formula & case & theory & remark & reaction energy ΔE$_r$ (E$_{FS}$ − E$_{IS}$) [eV] \\
\hline
Si dangling bond with three Si back-bonds in the near-interface region of Si(001) covered by HfO$_2$ & 0.7 Å into the Si from interface 2, the lower (001) face of Si against HfO2, total charge 0, reaction: Si-H + NH3 → Si-NH2 + H2 & r2SCAN & one path at one site in one model; an end point may not be fully relaxed; the products have a lower arrangement; not checked against measurements & 0.01 \\
near-interface trivalent germanium (two Ge back bonds, one O back bond), GeO$_2$ on Ge(001) & 0.9 Å into the Ge from interface 1, total charge -1, reaction: Ge-H → bare Ge + H in a nearby bond & r2SCAN & one path at one site in one model; a carrier stays in the bands, so the reacting atoms have another charge; not checked against measurements & 1.25 \\